Relaxed structures from a DFT study of Ni substituting for Cu at the coincidence interface of Al-terminated θ-CuAl2(001) with O-terminated α-quartz SiO2(0001)

They can include metastable forms and reference structures, such as a clean host or a free molecule. Learned potentials proposed many of the starting structures, and made any amorphous part.

A periodic cell (Al60Cu29NiO60Si25), relaxed in r2SCAN with the first 33 atoms held:
175
Lattice="6.0007 6.0007 0 -12.0015 6.0007 0 0.1169 0.6609 22.6178" pbc="T T T"
Al 0.619 3.66 0.053
Al -5.55 5.508 0.087
Al 3.239 3.536 0.199
Al -7.924 4.222 0.271
Cu -5.971 8.107 0.367
Cu 0.267 1.267 0.821
Al 4.254 6.035 0.824
Al -0.19 6.169 0.822
Cu -5.81 2.96 0.87
Al -7.875 6.956 1.012
Cu -3.74 4.125 1.244
Al -4.161 9.247 1.242
Si 0.973 8.276 19.82
Si -8.948 5.575 20.029
Si -3.844 6.82 20.084
Si -0.735 3.488 20.204
Si -7.188 10.127 20.227
O -0.461 8.734 20.315
O -10.153 6.341 20.795
O -2.442 6.659 20.939
O -5.091 6.608 21.023
O 2.003 7.923 21.016
O -8.457 9.69 21.11
O -2.273 10.514 21.092
O 0.512 3.317 21.195
O -2.027 3.926 21.155
Al -1.923 8.589 21.187
O -5.868 10.186 21.176
Cu -9.641 8.009 22.038
Al -5.25 11.638 22.083
Al -3.192 2.905 22.272
Al -2.028 5.475 22.258
Cu 2.129 6.307 22.436
Cu -2.005 7.806 1.085
Cu -9.873 5.682 1.413
Cu -1.14 3.588 1.749
Cu -4.198 6.747 1.765
Cu 1.937 7.028 1.811
Cu -7.162 9.684 1.966
Al -2.225 5.651 2.866
Al 0.854 4.779 2.986
Al -5.186 4.76 3.104
Al -6.13 7.684 3.118
Al -0.203 7.699 3.113
Al -0.26 1.63 3.163
Al 2.753 2.839 3.231
Al -3.187 2.827 3.261
Al -8.07 5.736 3.29
Al -3.007 8.556 3.339
Al 3.811 5.627 3.351
Al -5.048 10.495 3.389
Cu -7.084 3.71 4.221
Cu -1.101 3.726 4.245
Cu -10.18 6.687 4.162
Cu 1.835 6.724 4.284
Cu -4.144 6.673 4.351
Cu -7.138 9.663 4.442
Al -2.07 1.662 5.497
Al 0.931 2.687 5.492
Al -5.051 2.775 5.464
Al -3.125 4.691 5.476
Al -0.139 5.721 5.455
Al -6.164 5.763 5.497
Al -8.142 7.656 5.523
Al -3.188 10.605 5.496
Al 2.775 4.608 5.649
Al -2.056 7.566 5.574
Al -5.117 8.713 5.628
Al -6.209 11.751 5.559
Cu -1.074 3.691 6.633
Cu -1.114 9.685 6.576
Cu -10.14 6.644 6.667
Cu 1.914 6.707 6.734
Cu -4.136 6.701 6.794
Cu -7.197 9.68 6.892
Al -7.975 5.798 7.677
Al -0.166 7.56 7.729
Al -3.114 2.788 7.782
Al -5.039 4.661 7.842
Al 0.907 4.724 7.91
Al -2.154 5.689 7.937
Al -3.12 8.692 7.916
Al -5.134 10.626 7.889
Al 3.954 5.805 7.984
Al 0.018 1.651 8.08
Al -6.092 7.762 8.083
Al -9.236 8.604 8.066
Cu -0.992 9.567 8.872
Cu -1.156 3.708 8.997
Ni -9.996 6.358 9.098
Cu 2.006 6.904 9.21
Cu -4.117 6.785 9.365
Cu -7.214 9.747 9.432
Al -8.622 4.7 10.08
Al -7.983 7.266 10.084
Al -5.98 5.368 10.27
Al 0.565 8.515 10.287
Al -2.122 7.928 10.408
Al 0.691 3.968 10.466
Al -2.432 2.449 10.56
Al -5.503 11.138 10.576
Al -1.735 5.287 10.813
Al 3.352 5.543 10.759
Al -5.602 8.168 10.87
Al -10.422 7.7 10.99
O -5.343 3.962 11.505
O -2.489 9.534 11.534
O -2.766 3.97 11.736
O 4.117 7.109 11.71
O -4.967 9.734 11.708
O -0.196 4.996 11.789
O -8.795 7.586 11.792
O -11.431 6.459 11.921
O 2.313 5.31 12.16
O -6.286 7.668 12.442
Si -4.149 4.164 12.609
Si -3.652 9.559 12.677
Si -0.718 0.859 12.845
Si 0.92 5.431 12.917
Si -7.756 7.849 13.025
O -4.284 5.646 13.205
O -3.523 8.156 13.438
O 0.469 6.877 13.515
O -0.457 2.219 13.635
O -8.078 9.319 13.613
O -3.608 10.799 13.682
O -4.199 3.082 13.797
O 5.061 5.643 13.864
O 0.954 4.372 14.139
O -8.03 6.815 14.229
Si -3.853 6.802 14.247
Si 1.065 7.898 14.63
Si -7.412 10.321 14.674
Si 0.04 3.228 14.798
Si -8.816 5.577 14.863
O -2.512 6.28 14.984
O -5.008 7.121 15.32
O -1.266 3.933 15.409
O -6.192 9.524 15.4
O -7.754 4.544 15.472
O 2.144 7.075 15.493
O -0.075 8.532 15.587
O 3.543 4.797 15.789
O 0.879 2.421 15.896
O -9.877 6.09 15.961
Si -2.011 5.194 16.078
Si -5.678 8.248 16.268
Si 2.703 5.957 16.527
Si -0.884 9.632 16.465
O -3.29 4.525 16.789
Si -10.503 7.286 16.863
O -1.012 5.991 17.063
O -6.867 7.484 17.056
O -5.861 4.578 17.281
O 1.487 5.177 17.266
O -4.558 8.809 17.29
O 3.676 6.776 17.514
O -1.932 8.928 17.494
O -11.691 6.67 17.763
O -9.346 7.96 17.778
Si -4.392 4.643 17.953
Si 0.202 5.715 18.104
Si -3.342 9.225 18.233
Si -7.824 7.796 18.332
Si 4.904 6.802 18.558
O -4.058 6.056 18.684
O -3.46 10.752 18.72
O 0.739 7.044 18.801
O -4.256 3.45 19.001
O -7.144 9.113 18.962
O -0.391 4.67 19.163
O -1.131 2.186 19.367
O -7.851 6.629 19.457
O 4.687 5.618 19.611
O -3.409 8.388 19.667

A periodic cell (Al60Cu29NiO60Si25), relaxed in r2SCAN with the first 33 atoms held:
175
Lattice="6.0007 6.0007 0 -12.0015 6.0007 0 0.1169 0.6609 22.6178" pbc="T T T"
Al 0.619 3.66 0.053
Al -5.55 5.508 0.087
Al 3.239 3.536 0.199
Al -7.924 4.222 0.271
Cu -5.971 8.107 0.367
Cu 0.267 1.267 0.821
Al 4.254 6.035 0.824
Al -0.19 6.169 0.822
Cu -5.81 2.96 0.87
Al -7.875 6.956 1.012
Cu -3.74 4.125 1.244
Al -4.161 9.247 1.242
Si 0.973 8.276 19.82
Si -8.948 5.575 20.029
Si -3.844 6.82 20.084
Si -0.735 3.488 20.204
Si -7.188 10.127 20.227
O -0.461 8.734 20.315
O -10.153 6.341 20.795
O -2.442 6.659 20.939
O -5.091 6.608 21.023
O 2.003 7.923 21.016
O -8.457 9.69 21.11
O -2.273 10.514 21.092
O 0.512 3.317 21.195
O -2.027 3.926 21.155
Al -1.923 8.589 21.187
O -5.868 10.186 21.176
Cu -9.641 8.009 22.038
Al -5.25 11.638 22.083
Al -3.192 2.905 22.272
Al -2.028 5.475 22.258
Cu 2.129 6.307 22.436
Cu -2.005 7.806 1.083
Cu -9.872 5.681 1.41
Cu -1.142 3.588 1.75
Cu -4.197 6.747 1.759
Cu 1.938 7.022 1.813
Cu -7.164 9.682 1.969
Al -2.229 5.654 2.866
Al 0.852 4.777 2.986
Al -5.193 4.761 3.091
Al -6.128 7.684 3.114
Al -0.206 7.696 3.11
Al -0.258 1.629 3.165
Al 2.753 2.836 3.241
Al -3.193 2.827 3.262
Al -8.078 5.737 3.29
Al -3.011 8.552 3.335
Al 3.81 5.625 3.351
Al -5.045 10.496 3.392
Cu -7.088 3.709 4.207
Cu -1.106 3.729 4.241
Cu -10.181 6.687 4.179
Cu -4.146 6.669 4.346
Cu 1.835 6.72 4.288
Cu -7.138 9.66 4.443
Al -2.073 1.66 5.499
Al 0.931 2.691 5.496
Al -5.058 2.768 5.455
Al -3.142 4.685 5.477
Al -0.15 5.733 5.455
Al -6.161 5.753 5.481
Al -8.136 7.642 5.544
Al -3.19 10.603 5.5
Al -2.076 7.561 5.568
Al -5.11 8.701 5.621
Al -6.206 11.75 5.571
Al 2.769 4.615 5.652
Cu -1.085 3.701 6.626
Cu -1.117 9.667 6.555
Cu -10.128 6.636 6.694
Cu 1.9 6.717 6.74
Cu -4.149 6.692 6.8
Cu -7.198 9.679 6.884
Al -7.921 5.734 7.696
Al -0.192 7.593 7.742
Al -3.115 2.788 7.79
Al -5.077 4.628 7.834
Al 0.887 4.745 7.903
Al -2.175 5.681 7.933
Al -3.088 8.693 7.936
Al -5.136 10.575 7.879
Al -0.051 1.672 7.998
Al 3.941 5.797 7.988
Al -9.239 8.658 8.048
Al -6.096 7.751 8.072
Ni -1.01 9.571 8.864
Cu -1.156 3.72 8.997
Cu -10.029 6.371 9.105
Cu 2.004 6.903 9.219
Cu -4.117 6.789 9.357
Cu -7.214 9.736 9.431
Al -8.555 4.669 10.108
Al -7.966 7.287 10.087
Al -5.991 5.357 10.235
Al 0.595 8.62 10.197
Al -2.087 7.945 10.385
Al 0.696 3.997 10.452
Al -2.423 2.47 10.567
Al -5.547 11.099 10.608
Al -1.724 5.318 10.824
Al 3.352 5.562 10.769
Al -5.572 8.142 10.872
Al -10.43 7.748 11.034
O -5.319 3.986 11.495
O -2.476 9.531 11.572
O -2.748 3.986 11.744
O 4.124 7.127 11.716
O -4.963 9.723 11.721
O -0.178 5.006 11.788
O -8.798 7.587 11.794
O -11.429 6.461 11.911
O 2.332 5.324 12.182
O -6.286 7.654 12.436
Si -4.138 4.177 12.609
Si -3.65 9.562 12.698
Si -0.712 0.864 12.847
Si 0.93 5.44 12.922
Si -7.751 7.848 13.025
O -4.275 5.656 13.211
O 0.47 6.884 13.517
O -3.534 8.17 13.473
O -0.431 2.22 13.636
O -8.067 9.323 13.604
O -3.62 10.813 13.692
O -4.196 3.09 13.794
O 5.073 5.645 13.862
O 0.959 4.381 14.146
O -8.034 6.823 14.233
Si -3.855 6.804 14.263
Si 1.068 7.908 14.627
Si -7.407 10.323 14.67
Si 0.046 3.236 14.803
Si -8.818 5.585 14.87
O -2.512 6.286 14.998
O -5.016 7.11 15.334
O -1.268 3.934 15.403
O -6.192 9.522 15.4
O -7.754 4.551 15.474
O 2.147 7.084 15.492
O -0.073 8.54 15.586
O 3.544 4.803 15.78
O 0.879 2.431 15.907
O -9.874 6.1 15.971
Si -2.01 5.193 16.082
Si -5.683 8.247 16.273
Si 2.704 5.962 16.522
Si -0.884 9.636 16.465
O -3.288 4.52 16.792
Si -10.504 7.294 16.872
O -1.009 5.987 17.065
O -6.876 7.487 17.056
O -5.862 4.581 17.283
O 1.49 5.18 17.262
O -4.562 8.809 17.292
O 3.678 6.776 17.511
O -1.934 8.93 17.49
O -11.691 6.672 17.768
O -9.35 7.969 17.791
Si -4.392 4.643 17.954
Si 0.206 5.714 18.104
Si -3.343 9.225 18.233
Si -7.827 7.799 18.336
Si 4.902 6.803 18.56
O -4.057 6.056 18.684
O -3.459 10.752 18.72
O 0.741 7.044 18.802
O -4.257 3.45 19.002
O -7.14 9.114 18.963
O -0.385 4.668 19.162
O -1.135 2.186 19.369
O -7.85 6.629 19.459
O 4.684 5.618 19.611
O -3.408 8.388 19.666

A periodic cell (Al60Cu29NiO60Si25), relaxed in r2SCAN with the first 33 atoms held:
175
Lattice="6.0007 6.0007 0 -12.0015 6.0007 0 0.1169 0.6609 22.6178" pbc="T T T"
Al 0.619 3.66 0.053
Al -5.55 5.508 0.087
Al 3.239 3.536 0.199
Al -7.924 4.222 0.271
Cu -5.971 8.107 0.367
Cu 0.267 1.267 0.821
Al 4.254 6.035 0.824
Al -0.19 6.169 0.822
Cu -5.81 2.96 0.87
Al -7.875 6.956 1.012
Cu -3.74 4.125 1.244
Al -4.161 9.247 1.242
Si 0.973 8.276 19.82
Si -8.948 5.575 20.029
Si -3.844 6.82 20.084
Si -0.735 3.488 20.204
Si -7.188 10.127 20.227
O -0.461 8.734 20.315
O -10.153 6.341 20.795
O -2.442 6.659 20.939
O -5.091 6.608 21.023
O 2.003 7.923 21.016
O -8.457 9.69 21.11
O -2.273 10.514 21.092
O 0.512 3.317 21.195
O -2.027 3.926 21.155
Al -1.923 8.589 21.187
O -5.868 10.186 21.176
Cu -9.641 8.009 22.038
Al -5.25 11.638 22.083
Al -3.192 2.905 22.272
Al -2.028 5.475 22.258
Cu 2.129 6.307 22.436
Cu -2.004 7.806 1.087
Cu -9.871 5.679 1.408
Cu -1.141 3.597 1.746
Cu -4.202 6.752 1.762
Cu 1.934 7.029 1.81
Cu -7.164 9.69 1.97
Al -2.229 5.663 2.86
Al 0.859 4.788 2.979
Al -5.183 4.765 3.105
Al -6.132 7.691 3.115
Al -0.208 7.706 3.118
Al -0.258 1.638 3.161
Al 2.749 2.848 3.243
Al -3.19 2.832 3.255
Al -8.083 5.744 3.294
Al -3.003 8.566 3.338
Al 3.811 5.636 3.354
Al -5.046 10.506 3.393
Cu -7.086 3.724 4.221
Cu -1.103 3.742 4.228
Cu -10.185 6.697 4.182
Cu -4.144 6.685 4.349
Cu 1.837 6.735 4.284
Cu -7.14 9.671 4.445
Al -0.14 5.742 5.441
Al -2.074 1.676 5.487
Al 0.926 2.703 5.49
Al -5.048 2.786 5.462
Al -3.129 4.704 5.468
Al -6.164 5.775 5.488
Al -8.151 7.664 5.537
Al -3.199 10.623 5.51
Al -2.064 7.577 5.58
Al -5.115 8.714 5.62
Al -6.213 11.767 5.572
Al 2.762 4.623 5.654
Cu -1.077 3.721 6.601
Cu -1.121 9.693 6.572
Cu -10.157 6.668 6.705
Cu 1.912 6.723 6.734
Cu -4.132 6.708 6.799
Cu -7.2 9.691 6.888
Al -7.942 5.807 7.667
Al -0.161 7.578 7.721
Al -3.065 2.804 7.8
Al -5.037 4.659 7.82
Al -3.125 8.706 7.931
Al -5.142 10.598 7.881
Al 0.836 4.773 7.952
Al -2.152 5.674 7.95
Al 3.938 5.806 7.986
Al -0.067 1.754 8.055
Al -6.084 7.77 8.079
Al -9.248 8.687 8.05
Cu -0.982 9.569 8.869
Ni -1.175 3.754 8.972
Cu -10.031 6.385 9.111
Cu 2.02 6.944 9.198
Cu -4.113 6.791 9.366
Cu -7.224 9.751 9.435
Al -8.57 4.698 10.108
Al -7.957 7.295 10.077
Al -5.956 5.357 10.269
Al 0.56 8.495 10.299
Al -2.112 7.918 10.409
Al -2.355 2.494 10.531
Al 0.553 3.866 10.465
Al -5.55 11.095 10.609
Al -1.731 5.256 10.78
Al 3.332 5.581 10.756
Al -5.576 8.146 10.874
Al -10.413 7.713 11.076
O -5.331 3.949 11.502
O -2.474 9.529 11.551
O -2.758 3.967 11.748
O 4.137 7.122 11.694
O -4.956 9.717 11.716
O -0.2 4.98 11.793
O -8.776 7.565 11.802
O -11.424 6.429 11.935
O 2.328 5.328 12.167
O -6.269 7.651 12.446
Si -4.141 4.15 12.613
Si -3.641 9.548 12.688
Si -0.722 0.849 12.846
Si 0.924 5.419 12.906
Si -7.735 7.832 13.036
O -4.29 5.631 13.215
O -3.519 8.143 13.443
O 0.463 6.86 13.517
O -0.444 2.204 13.637
O -8.069 9.301 13.617
O -3.607 10.79 13.691
O -4.201 3.065 13.799
O 5.046 5.636 13.862
O 0.968 4.357 14.129
O -8.016 6.798 14.237
Si -3.853 6.789 14.251
Si 1.063 7.881 14.628
Si -7.413 10.311 14.676
Si 0.05 3.223 14.795
Si -8.81 5.566 14.872
O -2.512 6.272 14.988
O -5.007 7.116 15.324
O -1.258 3.929 15.4
O -6.187 9.521 15.4
O -7.753 4.529 15.48
O 2.143 7.059 15.493
O -0.074 8.518 15.59
O 3.543 4.782 15.794
O 0.884 2.417 15.899
O -9.871 6.088 15.965
Si -2.002 5.186 16.078
Si -5.673 8.246 16.27
Si 2.707 5.947 16.529
Si -0.877 9.619 16.469
O -3.276 4.516 16.797
Si -10.499 7.285 16.866
O -1 5.985 17.056
O -6.862 7.483 17.058
O -5.851 4.571 17.274
O 1.496 5.17 17.278
O -4.55 8.808 17.288
O 3.684 6.771 17.508
O -1.924 8.922 17.503
O -11.685 6.668 17.768
O -9.341 7.96 17.78
Si -4.385 4.641 17.953
Si 0.207 5.713 18.106
Si -3.337 9.223 18.235
Si -7.821 7.796 18.334
Si 4.907 6.801 18.558
O -4.057 6.056 18.683
O -3.456 10.751 18.719
O 0.741 7.046 18.799
O -4.254 3.451 19.006
O -7.141 9.114 18.962
O -0.392 4.673 19.166
O -1.13 2.187 19.364
O -7.849 6.628 19.46
O 4.687 5.618 19.612
O -3.409 8.388 19.669

A periodic cell (Al60Cu29NiO60Si25), relaxed in r2SCAN with the first 33 atoms held:
175
Lattice="6.0007 6.0007 0 -12.0015 6.0007 0 0.1169 0.6609 22.6178" pbc="T T T"
Al 0.619 3.66 0.053
Al -5.55 5.508 0.087
Al 3.239 3.536 0.199
Al -7.924 4.222 0.271
Cu -5.971 8.107 0.367
Cu 0.267 1.267 0.821
Al 4.254 6.035 0.824
Al -0.19 6.169 0.822
Cu -5.81 2.96 0.87
Al -7.875 6.956 1.012
Cu -3.74 4.125 1.244
Al -4.161 9.247 1.242
Si 0.973 8.276 19.82
Si -8.948 5.575 20.029
Si -3.844 6.82 20.084
Si -0.735 3.488 20.204
Si -7.188 10.127 20.227
O -0.461 8.734 20.315
O -10.153 6.341 20.795
O -2.442 6.659 20.939
O -5.091 6.608 21.023
O 2.003 7.923 21.016
O -8.457 9.69 21.11
O -2.273 10.514 21.092
O 0.512 3.317 21.195
O -2.027 3.926 21.155
Al -1.923 8.589 21.187
O -5.868 10.186 21.176
Cu -9.641 8.009 22.038
Al -5.25 11.638 22.083
Al -3.192 2.905 22.272
Al -2.028 5.475 22.258
Cu 2.129 6.307 22.436
Cu -2.004 7.805 1.085
Cu -9.87 5.681 1.412
Cu -1.139 3.602 1.751
Cu -4.199 6.75 1.767
Cu 1.939 7.031 1.812
Cu -7.158 9.69 1.964
Al -2.23 5.658 2.87
Al 0.852 4.791 2.99
Al -5.187 4.766 3.103
Al -6.129 7.687 3.118
Al -0.201 7.708 3.114
Al -0.257 1.647 3.164
Al 2.75 2.847 3.227
Al -3.181 2.835 3.262
Al -8.072 5.741 3.295
Al -3.001 8.558 3.34
Al 3.812 5.641 3.351
Al -5.036 10.503 3.393
Cu -7.084 3.718 4.224
Cu -10.181 6.7 4.169
Cu -1.102 3.745 4.251
Cu 1.835 6.736 4.287
Cu -4.143 6.681 4.36
Cu -7.138 9.671 4.43
Al -2.069 1.678 5.504
Al 0.93 2.703 5.491
Al -5.051 2.788 5.466
Al -3.125 4.704 5.488
Al -0.143 5.741 5.465
Al -6.158 5.773 5.497
Al -8.149 7.658 5.519
Al -3.193 10.623 5.513
Al 2.758 4.627 5.639
Al -2.069 7.585 5.59
Al -5.115 8.719 5.624
Al -6.206 11.76 5.557
Cu -1.116 9.697 6.578
Cu -1.07 3.717 6.651
Cu -10.14 6.661 6.691
Cu 1.911 6.726 6.732
Cu -4.144 6.723 6.815
Cu -7.207 9.673 6.848
Al -7.943 5.817 7.674
Al -0.176 7.588 7.736
Al -3.121 2.814 7.773
Al -5.046 4.682 7.862
Al -3.151 8.735 7.931
Al -5.213 10.608 7.921
Al -0.078 1.65 7.968
Al 0.867 4.79 7.971
Al -2.16 5.688 7.951
Al 3.909 5.731 8.009
Al -6.102 7.8 8.105
Al -9.234 8.73 8.069
Cu -1.017 9.601 8.875
Cu -1.146 3.683 9.037
Cu -10.053 6.408 9.095
Cu 1.985 6.956 9.199
Cu -4.119 6.788 9.401
Ni -7.193 9.735 9.391
Al -8.596 4.759 10.121
Al -8.02 7.391 10.088
Al -6.007 5.404 10.281
Al 0.495 8.511 10.326
Al -2.151 7.965 10.416
Al -2.497 2.402 10.572
Al 0.695 4.06 10.585
Al -5.615 11.08 10.586
Al 3.392 5.466 10.671
Al -1.853 5.265 10.781
Al -5.658 8.24 10.862
Al -10.508 7.745 11.032
O -5.415 3.975 11.54
O -2.514 9.568 11.552
O -2.848 3.933 11.711
O 2.036 5.13 11.815
O 3.987 7.03 11.78
O -8.868 7.598 11.813
O -4.994 9.754 11.752
O -0.396 5.002 11.868
O -11.523 6.454 11.881
O -6.341 7.681 12.424
Si -4.199 4.175 12.613
Si -3.669 9.582 12.699
Si -0.777 0.848 12.854
Si 0.823 5.424 12.864
Si -7.803 7.874 13.022
O -4.283 5.673 13.181
O 0.557 6.902 13.459
O -3.532 8.184 13.47
O -0.484 2.225 13.612
O -8.109 9.362 13.593
O -3.618 10.83 13.696
O -4.213 3.13 13.838
O 5.054 5.656 13.911
O 0.969 4.378 14.088
Si -3.852 6.808 14.247
O -8.061 6.864 14.252
Si 1.082 7.908 14.631
Si -7.422 10.315 14.688
Si 0.056 3.229 14.766
Si -8.806 5.593 14.873
O -2.508 6.271 14.971
O -5.005 7.102 15.33
O -1.224 3.949 15.41
O -7.719 4.559 15.439
O -6.207 9.495 15.387
O 2.151 7.071 15.489
O -0.092 8.499 15.575
O 0.921 2.409 15.836
O 3.536 4.782 15.811
O -9.855 6.071 15.998
Si -2.001 5.196 16.075
Si -5.683 8.232 16.269
Si -0.88 9.627 16.444
Si 2.697 5.954 16.535
O -3.272 4.514 16.788
Si -10.495 7.295 16.852
O -1.021 6.006 17.066
O -6.872 7.473 17.059
O -5.844 4.559 17.259
O 1.47 5.178 17.258
O -4.568 8.811 17.286
O 3.663 6.776 17.521
O -1.945 8.945 17.469
O -11.704 6.702 17.738
O -9.35 7.978 17.777
Si -4.382 4.637 17.948
Si 0.192 5.719 18.105
Si -3.349 9.229 18.226
Si -7.829 7.799 18.332
Si 4.901 6.808 18.555
O -4.059 6.05 18.683
O -3.467 10.752 18.722
O 0.739 7.043 18.802
O -4.253 3.445 18.997
O -7.144 9.113 18.961
O -0.396 4.668 19.158
O -1.136 2.186 19.37
O -7.855 6.629 19.453
O 4.7 5.615 19.6
O -3.406 8.384 19.655

A periodic cell (Al60Cu29NiO60Si25), relaxed in r2SCAN with the first 33 atoms held:
175
Lattice="6.0007 6.0007 0 -12.0015 6.0007 0 0.1169 0.6609 22.6178" pbc="T T T"
Al 0.619 3.66 0.053
Al -5.55 5.508 0.087
Al 3.239 3.536 0.199
Al -7.924 4.222 0.271
Cu -5.971 8.107 0.367
Cu 0.267 1.267 0.821
Al 4.254 6.035 0.824
Al -0.19 6.169 0.822
Cu -5.81 2.96 0.87
Al -7.875 6.956 1.012
Cu -3.74 4.125 1.244
Al -4.161 9.247 1.242
Si 0.973 8.276 19.82
Si -8.948 5.575 20.029
Si -3.844 6.82 20.084
Si -0.735 3.488 20.204
Si -7.188 10.127 20.227
O -0.461 8.734 20.315
O -10.153 6.341 20.795
O -2.442 6.659 20.939
O -5.091 6.608 21.023
O 2.003 7.923 21.016
O -8.457 9.69 21.11
O -2.273 10.514 21.092
O 0.512 3.317 21.195
O -2.027 3.926 21.155
Al -1.923 8.589 21.187
O -5.868 10.186 21.176
Cu -9.641 8.009 22.038
Al -5.25 11.638 22.083
Al -3.192 2.905 22.272
Al -2.028 5.475 22.258
Cu 2.129 6.307 22.436
Cu -2.004 7.805 1.08
Cu -9.871 5.681 1.416
Cu -1.136 3.6 1.754
Cu -4.196 6.748 1.761
Cu 1.939 7.035 1.809
Cu -7.156 9.686 1.968
Al -2.223 5.658 2.865
Al 0.859 4.789 2.986
Al -5.188 4.765 3.098
Al -6.125 7.684 3.117
Al -0.2 7.703 3.116
Al -0.252 1.643 3.164
Al 2.757 2.845 3.232
Al -3.179 2.839 3.263
Al -8.068 5.733 3.292
Al -2.99 8.557 3.332
Al 3.82 5.63 3.354
Al -5.034 10.493 3.398
Cu -7.077 3.715 4.229
Cu -10.175 6.693 4.161
Cu -1.092 3.742 4.253
Cu -4.134 6.678 4.346
Cu 1.845 6.732 4.279
Cu -7.131 9.665 4.447
Al -2.059 1.676 5.498
Al 0.936 2.696 5.492
Al -5.045 2.787 5.464
Al -3.113 4.702 5.482
Al -0.132 5.74 5.46
Al -6.148 5.767 5.491
Al -8.14 7.65 5.518
Al -3.182 10.61 5.512
Al 2.77 4.617 5.65
Al -2.051 7.584 5.578
Al -5.109 8.707 5.629
Al -6.203 11.754 5.562
Cu -1.063 3.723 6.65
Cu -1.106 9.695 6.583
Cu -10.131 6.648 6.684
Cu 1.915 6.725 6.723
Cu -4.117 6.708 6.782
Cu -7.191 9.656 6.889
Al -7.921 5.821 7.667
Al -0.163 7.586 7.731
Al -3.112 2.814 7.759
Al -5.018 4.71 7.875
Al -5.148 10.596 7.874
Al -0.063 1.648 7.981
Al 0.872 4.793 7.976
Al -2.182 5.697 7.977
Al 3.917 5.792 7.971
Al -9.261 8.684 8.041
Al -3.134 8.678 7.964
Al -6.004 7.745 8.146
Cu -0.99 9.588 8.873
Cu -1.142 3.684 9.027
Cu -10.027 6.383 9.098
Cu 1.976 6.978 9.197
Ni -4.079 6.764 9.381
Cu -7.234 9.752 9.422
Al -8.533 4.749 10.135
Al -7.967 7.333 10.084
Al -5.918 5.367 10.276
Al -2.211 7.951 10.415
Al 0.423 8.436 10.385
Al -2.492 2.422 10.562
Al 0.681 4.069 10.582
Al -5.555 11.09 10.593
Al 3.345 5.558 10.688
Al -1.897 5.263 10.765
Al -5.51 8.094 10.878
Al -10.475 7.761 11.013
O -5.413 3.935 11.558
O -2.5 9.576 11.569
O -2.847 3.918 11.718
O -4.988 9.722 11.727
O 2.031 5.161 11.847
O 4.01 7.047 11.774
O -8.827 7.608 11.783
O -0.412 5.018 11.851
O -11.489 6.464 11.884
O -6.307 7.646 12.424
Si -4.197 4.152 12.625
Si -3.67 9.577 12.697
Si -0.754 0.851 12.848
Si 0.795 5.437 12.868
Si -7.772 7.863 13.006
O -4.282 5.65 13.198
O 0.521 6.911 13.47
O -3.537 8.17 13.456
O -0.472 2.224 13.612
O -8.072 9.352 13.574
O -3.639 10.818 13.703
O -4.199 3.111 13.852
O 5.067 5.654 13.898
O 0.946 4.39 14.091
Si -3.854 6.8 14.248
O -8.066 6.852 14.227
Si 1.07 7.903 14.642
Si -7.411 10.315 14.677
Si 0.048 3.233 14.77
Si -8.815 5.593 14.866
O -2.508 6.276 14.978
O -5.007 7.105 15.328
O -1.244 3.938 15.406
O -7.729 4.563 15.443
O -6.201 9.502 15.393
O 2.131 7.057 15.499
O -0.097 8.51 15.583
O 0.915 2.423 15.846
O 3.531 4.778 15.787
O -9.858 6.087 15.989
Si -2.003 5.194 16.076
Si -5.681 8.234 16.27
Si -0.886 9.636 16.45
Si 2.699 5.941 16.532
O -3.276 4.519 16.792
Si -10.496 7.304 16.854
O -1.007 5.995 17.058
O -6.874 7.477 17.055
O -5.849 4.569 17.262
O 1.484 5.164 17.273
O -4.567 8.808 17.289
O 3.675 6.765 17.509
O -1.945 8.948 17.474
O -11.698 6.703 17.744
O -9.348 7.984 17.777
Si -4.386 4.64 17.949
Si 0.2 5.715 18.107
Si -3.35 9.229 18.23
Si -7.828 7.801 18.332
Si 4.904 6.807 18.554
O -4.06 6.053 18.683
O -3.47 10.753 18.723
O 0.742 7.044 18.799
O -4.256 3.448 18.997
O -7.141 9.113 18.961
O -0.397 4.67 19.161
O -1.139 2.188 19.366
O -7.855 6.629 19.451
O 4.7 5.616 19.6
O -3.406 8.385 19.659
